Computed values

HBr/hydroxylated m-HfO$_{2}$(001), bridging OH density 7.6 nm⁻², coverage 0.95 per nm², reacted: split into Br (on Hf) and H (on O), 1 Br-H bond opened / r2SCAN+rVV10 (remark: not checked against measurements; other products may be lower) / adsorption energy with surface reaction, referenced to the gas-phase molecule (exothermic negative) -1.71 eV
Hf(NMe2)4 adsorbed on fluorinated rutile TiO2(110), with 5.2 terminal F and 5.2 bridging F per nm², coverage 0.87 per nm², reacted: its Hf on 2 F, rearranged, and in the adsorbate 1 Hf-N and 1 C-H bonds opened and 1 N-H and 1 C-N bonds formed / HSE06-D3//r2SCAN+rVV10 (remark: not checked against measurements; electrons probably enter the slab's conduction band, so it's sensitive to the cell and method; depends on the slab's thickness; the surface is metastable, as it has a lower form; other products may be lower) / adsorption energy with surface reaction, referenced to the gas-phase molecule (exothermic negative) -4.28 eV
HCl/hydroxylated m-ZrO$_{2}$(-111), bridging OH density 4.5 nm⁻², coverage 0.75 per nm², reacted: split into Cl (on Zr) and H (on O), 1 Cl-H bond opened / r2SCAN+rVV10 (remark: not checked against measurements) / adsorption energy with surface reaction, referenced to the gas-phase molecule (exothermic negative) -1.82 eV
acetic acid adsorbed on bare β-Ga2O3(010), coverage 0.73 per nm², reacted: split into C2H3O2 (on Ga) and H (on O), 1 O-H bond opened / ωB97M-V//r2SCAN+rVV10 (remark: the surface is metastable, as it has a lower form; other products may be lower) / adsorption energy with surface reaction, referenced to the gas-phase molecule (exothermic negative) -3.43 eV
trifluoroacetylacetone (enol) adsorbed on Si(100)-(2×1), with one H on each dimer atom, coverage 0.85 per nm², reacted: C5H6O2F3 (with H from the surface, on Si), 1 O-H bond opened and 1 O-H bond formed / HSE06-D3//r2SCAN+rVV10 (remark: not checked against measurements; other products may be lower) / adsorption energy with surface reaction, referenced to the gas-phase molecule (exothermic negative) -1.49 eV
SiCl$_{2}$/H/Si$_{0.5}$Ge$_{0.5}$(100)-(2×1) with 1 ML H, i.e. one H per surface dimer atom, coverage 0.82 per nm², reacted: its Si on 1 Ge and 1 Si, inserted into a surface bond, and in the surface 1 Ge-Si bond opened / RPBE-D3//r2SCAN+rVV10 (remark: not checked against measurements; one random arrangement of the alloy; other products may be lower) / adsorption energy with surface reaction, referenced to the gas-phase molecule (exothermic negative) -1.94 eV
ZrCl4 adsorbed on Ge(100)-(2×1), with one OH and one H on each dimer, and every OH on the same side of the row, coverage 0.78 per nm², reacted: split into ZrOHCl3 (with OH from the surface, on O) and Cl (on Ge), 1 Zr-Cl bond opened / RPBE-D3//r2SCAN+rVV10 (remark: not checked against measurements; other products may be lower) / adsorption energy with surface reaction, referenced to the gas-phase molecule (exothermic negative) -1.50 eV
HfCp2Cl2 adsorbed on bare monoclinic WO3(001), coverage 0.92 per nm², reacted: split into HfC10H10Cl (on O and W) and Cl (on W), 1 Hf-Cl bond opened / rev-vdW-DF2//r2SCAN+rVV10 (remark: not checked against measurements; other products may be lower) / adsorption energy with surface reaction, referenced to the gas-phase molecule (exothermic negative) -1.34 eV
CF3 adsorbed on α-cristobalite SiO2(101) with 4.9 single silanols per nm², coverage 0.61 per nm², reacted: split into CHOF2 (with OH from the surface, unbound) and F (on Si), 1 C-F bond opened / RPBE-D3//r2SCAN+rVV10 (remark: the same calculation in r2SCAN+rVV10 missed its lab check; other products may be lower) / adsorption energy with surface reaction, referenced to the gas-phase molecule (exothermic negative) -0.98 eV
thiophene adsorbed on Co(0001), with a full layer of H in fcc hollows, coverage 1.19 per nm², reacted: C4H6S (with H2 from the surface, on Co) / r2SCAN+rVV10 (remark: not checked against measurements; other products may be lower) / adsorption energy with surface reaction, referenced to the gas-phase molecule (exothermic negative) -0.87 eV
SiH3(NMe2) adsorbed on bare CoSi2(111), ending in a Si-Co-Si trilayer, coverage 0.91 per nm², reacted: split into SiC2H8N (on Co and Si) and H (on Co and Si), 1 Si-H bond opened / rev-vdW-DF2 (remark: not checked against measurements; other products may be lower) / adsorption energy with surface reaction, referenced to the gas-phase molecule (exothermic negative) -2.31 eV
H2S adsorbed on fluorinated wurtzite ZnO(0001), with 5.6 bridging F per nm², coverage 0.92 per nm², reacted: split into SH (on Zn) and H (on F), 1 S-H bond opened / RPBE-D3//r2SCAN+rVV10 (remark: not checked against measurements; the slab has an unscreened polarization field; other products may be lower) / adsorption energy with surface reaction, referenced to the gas-phase molecule (exothermic negative) -1.03 eV
MoO$_{2}$Cl$_{2}$ adsorbate on non-crystalline InGaZnO$_{4}$ with an areal density of 6.9 OH groups per nm², coverage 0.86 per nm², reacted: split into MoO2Cl (on O) and Cl (on Ga), 1 Mo-Cl bond opened / HSE06-D3//r2SCAN+rVV10 (remark: not checked against measurements; one small patch, and a learned potential made the glass; the surface is metastable, as it has a lower form; other products may be lower) / adsorption energy with surface reaction, referenced to the gas-phase molecule (exothermic negative) -2.28 eV
CF$_{2}$ on the GaN(0001) surface with 3/4 ML NH$_{2}$ and 1/4 ML NH$_{3}$ on the top Ga atoms, coverage 0.95 per nm², reacted: CHF2 (with H from the surface, on N) / r2SCAN+rVV10 (remark: not checked against measurements; the slab has an unscreened polarization field; other products may be lower) / adsorption energy with surface reaction, referenced to the gas-phase molecule (exothermic negative) -2.78 eV
SiH(NMe2)3 adsorbed on Ir(111), with a quarter layer of O in fcc hollows (2×2), coverage 0.98 per nm², reacted: its Si on 1 O, 1 of its N on 1 Ir, rearranged, and in the adsorbate 1 Si-H bond opened and 1 N-H bond formed, and in the surface 3 Ir-O bonds opened and 1 Ir-O bond formed / r2SCAN+rVV10 (remark: not checked against measurements; other products may be lower) / adsorption energy with surface reaction, referenced to the gas-phase molecule (exothermic negative) -3.77 eV
atomic F adsorbed on hydroxylated rutile SnO2(110), with 4.7 terminal OH and 4.7 bridging OH per nm², coverage 0.78 per nm², reacted: HF (with H from the surface, unbound) / rev-vdW-DF2//r2SCAN+rVV10 (remark: not checked against measurements; depends on the slab's thickness; other products may be lower) / adsorption energy with surface reaction, referenced to the gas-phase molecule (exothermic negative) -1.36 eV
SiMe3(NHSiMe3) adsorbed on bare θ-TaN(0001), ending in Ta, coverage 1.12 per nm², reacted: split into Si2C5H16N (on Ta), CH2 (on Ta) and H (on Ta), 1 Si-C and 1 C-H bonds opened / r2SCAN+rVV10 (remark: this method missed its lab check; the surface is metastable, as it has a lower form; other products may be lower) / adsorption energy with surface reaction, referenced to the gas-phase molecule (exothermic negative) -4.94 eV
ZrCl$_{4}$ adsorbed on fluorinated bixbyite Y$_{2}$O$_{3}$(111) with 3.1 bridging F per nm², coverage 0.52 per nm², reacted: split into ZrCl3 (on O and Y) and Cl (on Y), 1 Zr-Cl bond opened / RPBE-D3//r2SCAN+rVV10 (remark: not checked against measurements; other products may be lower) / adsorption energy with surface reaction, referenced to the gas-phase molecule (exothermic negative) -2.56 eV
CF$_{2}$ on clean hexagonal La$_{2}$O$_{3}$(0001), coverage 0.83 per nm², reacted: split into CO (with O from the surface, on La) and 2 × F (on La), 2 C-F bonds opened / ωB97M-V//r2SCAN+rVV10 (remark: not checked against measurements; other products may be lower) / adsorption energy with surface reaction, referenced to the gas-phase molecule (exothermic negative) -4.65 eV
XeF$_{2}$ adsorbed on the clean W(110) surface, coverage 0.88 per nm², reacted: split into Xe (on W) and 2 × F (on W), 2 Xe-F bonds opened / r2SCAN+rVV10 (remark: this method missed its lab check) / adsorption energy with surface reaction, referenced to the gas-phase molecule (exothermic negative) -7.20 eV
AlCl3/Ru(0001), clean surface, coverage 0.99 per nm², reacted: split into AlCl2 (on Ru) and Cl (on Ru), 1 Al-Cl bond opened / rev-vdW-DF2 (remark: the same calculation in r2SCAN+rVV10 missed its lab check; counts from the monomer, though the vapour can be largely dimers; other products may be lower) / adsorption energy with surface reaction, referenced to the gas-phase molecule (exothermic negative) -2.69 eV
OH adsorbed on the clean Ta(110) surface, coverage 0.81 per nm², reacted: split into O (on Ta) and H (on Ta), 1 O-H bond opened / rev-vdW-DF2 (remark: the same calculation in r2SCAN+rVV10 missed its lab check; other products may be lower) / adsorption energy with surface reaction, referenced to the gas-phase molecule (exothermic negative) -6.64 eV
iPrOH adsorbed on bare AlN(10-10), coverage 1.08 per nm², reacted: split into C3H7O (on Al) and H (on N), 1 O-H bond opened / ωB97M-V//r2SCAN+rVV10 (remark: not checked against measurements; other products may be lower) / adsorption energy with surface reaction, referenced to the gas-phase molecule (exothermic negative) -3.34 eV
SiMe3(OMe) adsorbed on bare α-Al2O3(0001), coverage 0.73 per nm², reacted: split into SiC3H9O (on Al and O) and CH3 (on Al), 1 Si-C bond opened / r2SCAN+rVV10 (remark: not checked against measurements; other products may be lower) / adsorption energy with surface reaction, referenced to the gas-phase molecule (exothermic negative) -2.09 eV